With HSE06 on r2SCAN geometries, we obtain for an O atom (bonded to 3 In and 1 Ga; 3.12 Å from the defect) at interstitial H (charge -1; as a hydroxyl; nearest metals Ga at 2.5 Å, In at 2.6 Å, In at 2.7 Å, Ga at 2.8 Å and In at 3.1 Å) in amorphous InGaZnO_x (In/Ga/Zn molar ratio 4/1/1) (remark: such values missed their lab check; a learned potential made the glass; metals trap two of the electrons, and in HSE06 such forms are almost never as stable as charge +1; includes a lasting rearrangement of the glass) a ¹⁷O quadrupolar coupling constant C_Q of -1.26 MHz.
Calculations on gaseous Hf(OH)⁺ (singlet, cation of: hydroxohafnium) with B2GP-PLYP-D3(BJ)//ωB97X-D3(BJ) yield an electronic energy of the triplet state with respect to the singlet state of 0.36 eV.
With RPBE//rev-vdW-DF2, we obtain for adsorbed CCHCHCO on W(110) (remark: the same calculation in rev-vdW-DF2 missed its lab check) a ΔE_form with CH₄, H₂O and H₂ gases as the energy reference of 3.99 eV.
With transition-state theory on ωB97M-V//r2SCAN+rVV10, we obtain for the reaction GeH2(g) + Cl* → GeH2Cl* (insertion in a surface bond) at a surface Ge atom next to Si on Cl-covered Si(001)-2×1 (2.36 nm² cell) (remark: not checked against measurements; a barrierless path may exist) a log10 of the rate coefficient in s⁻¹ for crossing the barrier out of the adsorbed state at 800 °C of 11.6 and a log10 of the rate coefficient in s⁻¹ for crossing the barrier out of the adsorbed state at 1000 °C of 11.8.
With CCSD(T)//PBE0-D3(BJ), we obtain for the gas-phase reaction GaCl2(NHMe) → GaHCl2 + HN=CH2 (remark: not checked against measurements) a reaction enthalpy at 298 K of 142.6 kJ mol⁻¹.
With HSE06 on r2SCAN geometries, we obtain for an O atom (bonded to 2 In and 2 Ga; to 3 In and 1 Ga without the defect; 3.42 Å from the defect) at an O vacancy (charge 0; the missing O was bonded to 3 In and 1 Ga; nearest metals In at 1.7 Å, In at 2.0 Å, Ga at 2.2 Å, In at 2.7 Å and Ga at 3.3 Å) in amorphous indium gallium oxide with an atomic In:Ga ratio of 2:1 (remark: such values missed their lab check; a learned potential made the glass; includes a lasting rearrangement of the glass) a ¹⁷O quadrupolar coupling constant C_Q of -2.24 MHz.
Calculations on one Sb atom on free-standing monolayer 1H-MoSe2 with a vacancy of one Mo and three of its Se neighbours (cut from the upper face) with r2SCAN+rVV10 (remark: this method missed its lab check) yield a binding energy at the global-minimum site with respect to the free atom, positive if bound of 2.79 eV, an energy of the transition state for crossing the sheet, with the free atom as zero of -1.83 eV, a most favourable site energy per Sb atom relative to bulk Sb of 0.00 eV, a saddle-point energy for Sb permeation through the sheet, relative to bulk Sb of 0.96 eV, an energy at the global minimum site vs. adatom on the pristine sheet of -2.50 eV and an energy difference between the penetration transition state and an adatom on the pristine sheet, positive if the transition state is higher of -1.54 eV.
With r2SCAN, we obtain for the 13 O atoms (those within 4 Å of the defect) at interstitial H (charge -1; as H on metal; nearest metals In at 1.8 Å, Ga at 1.8 Å, Zn at 2.8 Å, Ga at 3.0 Å and In at 3.1 Å) in amorphous InGaZnO_x (In/Ga/Zn molar ratio 2/3/1) (remark: not checked against measurements; a learned potential made the glass; usually not the lowest form at this charge; without the cell's charged background, about 0.2 eV higher per unit of positive charge) an average initial-state O 1s core-level binding energy shift relative to the same atoms in the defect-free structure of -0.22 eV.
Calculations on the etch step *AlCl + HCl(g) → *AlCl-Cl + H (on 1 O) (HCl splitting its H-Cl bond; once the site has reacted with 1 HCl) on bare (0001) surface of α-Al₂O₃ (1.37 nm² slab cell) with HSE06-D3(BJ)//r2SCAN+rVV10 (remark: not checked against measurements; a barrierless path may exist) yield an activation energy from the adsorbed state of 0.80 eV, a TS energy relative to separated reactants of -0.12 eV and a reverse reaction barrier of 0.29 eV.
Calculations on the reaction GeH4(g) → GeH3* + H* (dissociative adsorption; GeH3 goes to the Al rest atom and H to the Al adatom) at an adatom and the nearest rest atom (bare Al and bare Al) on clean AlN(0001)-2×2 with Al adatoms (1.00 nm² cell) with rev-vdW-DF2//r2SCAN+rVV10 (remark: not checked against measurements) yield a ΔE_ads before reaction (negative if bound) of -0.46 eV.
Calculations on an isolated neutral K–Cr atom pair (head-on impact, CM-frame energies, lowest electronic state obtained) with scalar-relativistic Hartree-Fock (remark: not checked against measurements) yield an apsis of the collision at 1000 eV of 0.4847 angstrom and an apsis of the collision at 3000 eV of 0.3234 angstrom.
Calculations on Be-doped orthorhombic Pbcn Hf₀.₅Zr₀.₅O₂ with 3.12% of cation sites doped and charge-compensating O vacancies on 1.56% of O sites (zero external stress, random alloy modelled by one Zr₁₆Hf₁₅BeO₆₃ SQS) with r2SCAN+rVV10 (remark: not checked against measurements) yield a short lattice constant of the pseudocubic cell of 4.988 angstrom, a median of the three pseudocubic lattice parameters of 5.180 angstrom and a longest pseudocubic lattice parameter of 5.624 angstrom.
With RPBE ΔSCF on r2SCAN+rVV10 geometries, we obtain for a Hf atom (in C11H13Hf; bonded to H and 11 C, and to 3 Mo of the surface) of reacted HfCp2Me2 (split into C11H13Hf (on Mo) and CH3 (on Mo)) on pristine Mo(110) (adsorption density 0.89 nm⁻²) (remark: its lab check passed, but had no case like this; its calibration, in a metal, may not carry over; other products may be lower; less sure for a transition metal in a compound) a binding energy of the Hf 4f7/2 photoemission line (zero at the Fermi level, calibrated using one measured line) of 15.33 eV.
Calculations on gaseous MoH(CO)⁻ (quintet, anion of: carbonylhydridomolybdenum) with PBE0-D3(BJ)//ωB97X-D3(BJ) (remark: the singlet is spin-contaminated, so the true gap may differ much; a ground state's spin is unsure) yield an E(singlet) − E(quintet) of 0.51 eV.
With PBEsol, we obtain for a 5-atom Cu cluster on bare θ-TaN(0001), ending in Ta (lowest heaped or upright form) a shortest Cu-Cu distance in the cluster of 2.36 angstrom, a shortest adsorbate–Ta(surface) distance of 2.50 angstrom, a net Bader charge of the cluster of -1.48 e, a total Hirshfeld spin moment of the cluster of 0.0 Bohr magnetons and a cluster–substrate binding energy excluding the relaxation of the detached cluster (positive = bound) of 11.58 eV.
With RPBE//rev-vdW-DF2, we obtain for SiH₂OC(CH₃)(CHC(CH₃)(O)) on the Co/Si-terminated CoSi₂(110) surface (remark: the same calculation in rev-vdW-DF2 missed its lab check) an E_form using CH₄, H₂O, SiH₄ and H₂ gases as references of 5.49 eV.
Calculations on Mo_4 on NH-terminated TiN(111), NH filling every site of the next N layer (minimum-energy surface-parallel geometry) with r2SCAN+rVV10 (remark: an idealized termination; the flat form isn't level) yield a shortest Mo-Mo distance in the cluster of 2.15 angstrom, a shortest adsorbate–N(surface) distance of 2.02 angstrom, a net Bader charge of the cluster of 1.79 e, a total Hirshfeld spin moment of the cluster of 0.7 Bohr magnetons and a cluster–substrate binding energy excluding the relaxation of the detached cluster (positive = bound) of 3.76 eV.
With ωB97M-V//PBE0-D3(BJ), we obtain for the gas-phase reaction Zr(MeCp)2Me(OMe) → Zr(MeCp)2HMe + HCHO (remark: not checked against measurements; the saddle lies below the separated products) an enthalpy of activation, ΔH‡, at T = 298 K for one step of 230.7 kJ mol⁻¹, a ΔG^‡ for one step at 298 K, 1 bar of 235 kJ mol⁻¹, a ΔG^‡ for one step at 500 K, 1 bar of 238 kJ mol⁻¹ and a ΔG^‡ for one step at 700 K, 1 bar of 242 kJ mol⁻¹.
Calculations on the [11̄0] step on the (110) surface of cubic Cu (Fm3̄m) (stepped (9 9 1̄) face without reconstruction, monolayer steps, 16.1 Å terrace width, mean of the 7-coordinate Cu atoms counting bonds up to 3.03 Å) with PBEsol yield an outward relaxation perpendicular to the vicinal surface relative to the bulk-terminated position of -0.10 angstrom, an average bond length change relative to bulk of -1.8 % and a centre of the occupied d band (εd − EF) of -2.39 eV.
Calculations on the reaction HI(g) → I(surface) + 1/2 H2(g) on I-adsorbed Ag(111) (θ = 10.4 I/nm², initially adsorbate-free surface) (0.86 nm² slab cell) with r2SCAN+rVV10 (remark: this method missed its lab check; a rebuilt layer, which a real surface needn't reach) yield a mean reaction energy between zero coverage and this coverage of -1.16 eV.
Calculations on gaseous TeHPh (name: hydrido(phenyl)tellurium) with ωB97M-V//ωB97X-D3(BJ) yield a proportion of Te 5p character in the vertically ionised molecular orbital of 98 % and a root-mean-square (RMS) radius of the orbital from which the electron is removed in vertical ionization of 1.6 angstrom.
Calculations on a Si atom (bonded to 3 H, and to 3 Ru of the surface) of intact adsorbed SiH3 on O-precovered Ru(0001) (0.25 ML, hcp sites, 2×2) (adsorption density 0.99 nm⁻²) with RPBE ΔSCF on r2SCAN+rVV10 geometries (remark: not checked against measurements; at best metastable, as a reacted form is lower) yield a ΔEB(Si 2p3/2) relative to Si bound to 4 H in SiH₄(g), with the adsorbate-free work function φ added to the Fermi-referenced EB of -2.61 eV.
Calculations on the Ti-terminated (111) interface of NaCl-structure TiN with (111)-oriented FCC Rh (bottom-to-top order, 7:9 surface-cell match, maximum strain 0.9%, 19° twist between close-packed rows of successive crystals) with r2SCAN + Landauer transport (remark: this method missed its lab check on sharp joins of pure metals; an idealized interface) yield a RA of 0.815 fΩ m², a mean probability of reflection for electrons arriving from the underlying TiN of 46.8 %, an average probability that an electron coming from the upper Rh is reflected of 68.1 % and a ballistic Landauer conductance per unit area of 0.7049 ×10¹⁵ S/m².
Calculations on Pd adsorbed on free-standing single-layer 2H-MoSe₂ with HSE06 (remark: such sites, shapes and spins missed their lab check) yield a height of the Pd atom above the outermost atomic plane (q = 0) of 1.38 angstrom, a Bader charge on Pd (q = 0) of 0.01 e, a total spin magnetization for charge state -1 of 1 Bohr magnetons, a nearest-neighbor distance of the Pd atom (to Se) in the -1 charge state of 2.44 angstrom, a height of the Pd atom above the outermost atomic plane (q = -1) of 1.34 angstrom and a Bader charge on Pd (q = -1) of -0.02 e.